DFT results

GaIr on amorphous SiO2 was studied in r2SCAN (remark: a learned potential made the glass), where its WF_eff equals 4.25 eV, its vacuum work function of the electrode cleaved from the insulator equals 4.50 eV and its work of separation W$_{sep}$ without relaxation equals 0.160 J m-2.
amorphous SiO$_{2}$ with a Sr$_{3}$Hf metal gate was studied in r2SCAN (remark: a learned potential made the glass), where its WF_eff equals 2.95 eV and its vacuum work function of the electrode cleaved from the insulator equals 2.53 eV.
Al3Ti on amorphous ZrO2 was studied in r2SCAN (remark: a learned potential made the glass; this method failed a lab check: effective work function on HfO₂), where its WF_eff equals 3.68 eV.
amorphous ZrO$_{2}$ with an Ir$_{3}$Mo metal gate was studied in r2SCAN (remark: a learned potential made the glass; this method failed a lab check: effective work function on HfO₂), where its WF_eff equals 4.65 eV.
Within r2SCAN, Mg3W on amorphous SiO2 (remark: a learned potential made the glass) is found to have a WF_eff of 3.40 eV and a vacuum work function of the electrode cleaved from the insulator of 3.35 eV.
amorphous SiO$_{2}$ with a Ru$_{3}$Ti metal gate was studied in r2SCAN (remark: a learned potential made the glass), where its WF_eff equals 4.23 eV, its vacuum work function of the electrode cleaved from the insulator equals 4.10 eV and its work of separation W$_{sep}$ without relaxation equals 1.45 J m-2.
amorphous SiO$_{2}$ with a Mg$_{3}$Sr metal gate was studied in r2SCAN (remark: a learned potential made the glass), where its WF_eff equals 2.88 eV and its vacuum work function of the electrode cleaved from the insulator equals 2.55 eV.
Within r2SCAN, amorphous HfO$_{2}$ with a Ta$_{3}$In metal gate (remark: a learned potential made the glass; this method failed a lab check: effective work function on HfO₂) is found to have a WF_eff of 3.88 eV.
Cu on amorphous Al2O3 was studied in r2SCAN (remark: a learned potential made the glass; this method failed a lab check: effective work function on HfO₂), where its WF_eff equals 4.11 eV.
Within r2SCAN, amorphous HfO$_{2}$ with a V$_{3}$Bi metal gate (remark: a learned potential made the glass; this method failed a lab check: effective work function on HfO₂) is found to have a WF_eff of 3.91 eV.
amorphous ZrO$_{2}$ with a Hf$_{3}$Ba metal gate was studied in r2SCAN (remark: a learned potential made the glass; this method failed a lab check: effective work function on HfO₂), where its WF_eff equals 3.57 eV.
Within r2SCAN, amorphous HfO$_{2}$ with a GaNb metal gate (remark: a learned potential made the glass; this method failed a lab check: effective work function on HfO₂) is found to have a WF_eff of 4.05 eV.
Within r2SCAN, amorphous HfO$_{2}$ with a Ta$_{3}$W metal gate (remark: a learned potential made the glass; this method failed a lab check: effective work function on HfO₂) is found to have a WF_eff of 3.73 eV.
amorphous ZrO$_{2}$ with a Sb$_{3}$Pt metal gate was studied in r2SCAN (remark: a learned potential made the glass; this method failed a lab check: effective work function on HfO₂), where its WF_eff equals 4.68 eV.
amorphous HfSiO$_{4}$ with an IrZr metal gate was studied in r2SCAN (remark: a learned potential made the glass; this method failed a lab check: effective work function on HfO₂), where its WF_eff equals 3.97 eV.
Within r2SCAN, amorphous Al$_{2}$O$_{3}$ with a Nb$_{3}$Ti metal gate (remark: a learned potential made the glass; this method failed a lab check: effective work function on HfO₂) is found to have a WF_eff of 3.81 eV.
Within r2SCAN, amorphous ZrO$_{2}$ with a Ga$_{3}$Al metal gate (remark: a learned potential made the glass; this method failed a lab check: effective work function on HfO₂) is found to have a WF_eff of 3.79 eV.
amorphous HfO$_{2}$ with a Cd metal gate was studied in r2SCAN (remark: a learned potential made the glass; this method failed a lab check: effective work function on HfO₂), where its WF_eff equals 3.87 eV.
amorphous SiO$_{2}$ with a W$_{3}$Ir metal gate was studied in r2SCAN (remark: a learned potential made the glass), where its WF_eff equals 4.34 eV, its vacuum work function of the electrode cleaved from the insulator equals 4.51 eV and its work of separation W$_{sep}$ without relaxation equals 1.44 J m-2.
Within r2SCAN, amorphous ZrO$_{2}$ with an OsTi metal gate (remark: a learned potential made the glass; this method failed a lab check: effective work function on HfO₂) is found to have a WF_eff of 3.92 eV.
Zr3Bi on amorphous Al2O3 was studied in r2SCAN (remark: a learned potential made the glass; this method failed a lab check: effective work function on HfO₂), where its WF_eff equals 3.60 eV.
Within r2SCAN, Zr3In on amorphous ZrO2 (remark: a learned potential made the glass; this method failed a lab check: effective work function on HfO₂) is found to have a WF_eff of 3.71 eV.
Within r2SCAN, amorphous SiO$_{2}$ with a Ru$_{3}$W metal gate (remark: a learned potential made the glass) is found to have a WF_eff of 4.22 eV, a vacuum work function of the electrode cleaved from the insulator of 4.36 eV and a work of separation W$_{sep}$ without relaxation of 1.06 J m-2.
Within r2SCAN, amorphous HfSiO$_{4}$ with a Pt$_{3}$Mg metal gate (remark: a learned potential made the glass; this method failed a lab check: effective work function on HfO₂) is found to have a WF_eff of 4.44 eV.
Within r2SCAN, Ca3Au on amorphous Al2O3 (remark: a learned potential made the glass; this method failed a lab check: effective work function on HfO₂) is found to have a WF_eff of 3.26 eV.
Within r2SCAN, amorphous Al$_{2}$O$_{3}$ with a W$_{3}$Re metal gate (remark: a learned potential made the glass; this method failed a lab check: effective work function on HfO₂) is found to have a WF_eff of 4.16 eV.
CoLa on amorphous SiO2 was studied in r2SCAN (remark: a learned potential made the glass), where its WF_eff equals 2.90 eV, its vacuum work function of the electrode cleaved from the insulator equals 2.62 eV and its work of separation W$_{sep}$ without relaxation equals 2.03 J m-2.
amorphous SiO$_{2}$ with an IrNb metal gate was studied in r2SCAN (remark: a learned potential made the glass), where its WF_eff equals 3.99 eV, its vacuum work function of the electrode cleaved from the insulator equals 3.98 eV and its work of separation W$_{sep}$ without relaxation equals 1.85 J m-2.
Within r2SCAN, amorphous SiO$_{2}$ with a HfPd metal gate (remark: a learned potential made the glass) is found to have a WF_eff of 3.99 eV, a vacuum work function of the electrode cleaved from the insulator of 3.86 eV and a work of separation W$_{sep}$ without relaxation of 1.93 J m-2.
Within r2SCAN, amorphous Al$_{2}$O$_{3}$ with a CrTi metal gate (remark: a learned potential made the glass; this method failed a lab check: effective work function on HfO₂) is found to have a WF_eff of 3.70 eV.
Within r2SCAN, amorphous HfO$_{2}$ with an Al$_{3}$W metal gate (remark: a learned potential made the glass; this method failed a lab check: effective work function on HfO₂) is found to have a WF_eff of 3.45 eV.
amorphous Al$_{2}$O$_{3}$ with a Hf$_{3}$Pb metal gate was studied in r2SCAN (remark: a learned potential made the glass; this method failed a lab check: effective work function on HfO₂), where its WF_eff equals 3.84 eV.